Calculated properties

| Compound | Symmetry | System | Method | Remark | Result |
|---|---|---|---|---|---|
| Pb2ZrHfO6 | Amm2 | - | PBEsol | - | volume 14 Å3/atom |
| CoAg<sub>2</sub>Cu<sub>5</sub> | P3m1 | -2.25% [1-100] uniaxial strain | EAM (force field) | - | volume 13 Å3/atom |
| HfTaTiN3 | Imm2 | - | PBE+rVV10L | - | density of states N(E) averaged over approximately E<sub>F</sub> ± 0.2 eV 0.372 states/eV per atom |
| Na<sub>4</sub>BaS<sub>2</sub>I<sub>2</sub> | P4/mmm | - | PBE | - | E<sub>f</sub> -1.3 eV atom⁻¹ |
| HfSSe | P21/m | - | LDA | - | calculated E<sub>g</sub> (direct) 0.764 eV |
| SrPbZr<sub>2</sub>O<sub>6</sub> | I-42m | - | vdW-DF2 | - | m<sub>h</sub>* (harmonic average over directions) 1.892 m_e |
| molybdenum phosphide | P6<sub>3</sub>/mmc | (0001)-plane biaxial strain: +2% | PBEsol | - | lowest optical phonon frequency at Γ (imaginary shown as negative) 175.8 cm⁻¹ |
| MgMnSe<sub>2</sub> | I4<sub>1</sub>/amd | - | PBE | - | magnetization M 0.0 μB per atom |
| Mo<sub>3</sub>VS<sub>8</sub> | Imm2 | - | GFN1-xTB (tight binding) | doubtful: it relaxed to a cell whose proportions differ from the given one's by over 8% | volume 17 Å3/atom |
| fluorite-type PtAl2 | Fm-3m | - | PBE | - | density of states N(E) averaged over approximately E<sub>F</sub> ± 0.2 eV 0.398 states/eV per atom; Fermi-surface average of v<sub>F</sub> 9.962 10⁵ m/s; G<sub>Hill</sub> 37.61 GPa; Hill-averaged Young's modulus 102.3 GPa; c<sub>11</sub> 165.3 GPa; c<sub>12</sub> 100.3 GPa |
| LaTaTe | P4/nmm | - | PBE | - | density of states N(E) averaged over approximately E<sub>F</sub> ± 0.2 eV 1.596 states/eV per atom |
| La3Sc | Imm2 | - | BLYP | - | Fermi-surface average of v<sub>F</sub> 1.894 10⁵ m/s |